First-principles data

ordered Ge0.75Si0.25C (Cm), (010) facet, 16.3 Å film; DFT-HSE06 (remark: doubtful: it includes the strain energy of another functional's geometry); surface energy 1.03 J/m2
Y4MnGe8 (Pmm2), neutral Mn-on-Ge antisite (site 2 of 8), 26-atom cell; DFT-PBEsol (remark: doubtful); density of states within about 0.4 eV of the Fermi level 0.546 states/eV per atom; spin polarisation near the Fermi level -6.39 %; net spin moment of the cell 2.22 μB; largest spin moment on one atom 1.820 μB
AmOCl (P4/nmm), (100) surface, 5.9 Å film; DFT-r2SCAN; net magnetic moment 2.00 μB/atom
Y2Sc5AlN8 (C2/m), P-on-N substitution (next to 4 Sc and 2 Y), 1 in 16; DFT (LDA) (remark: doubtful: it includes the strain energy of another functional's geometry); substitution energy 4.26 eV
Sr2Pt2Al3 (C2/m), (100) facet, 14.6 Å film; DFT-HSE06; density of states within about 0.2 eV of the Fermi level 0.419 states/eV per atom
TiCu2Al3 (Pm), neutral Cu-site vacancy (11-fold site), 24-atom cell, from the pure elements; MS-B86bl (remark: doubtful: it includes the strain energy of another functional's geometry); formation energy 1.56 eV
orthorhombic lanthanum tantalate, H-on-O substitution (site 3 of 4), 1 in 16; MACE-MPA-0+D3(BJ) (machine-learned potential); substitution energy 4.68 eV
DyIr2Si2 (I4/mmm); DFT-HSE06; computed band gap 0.00 eV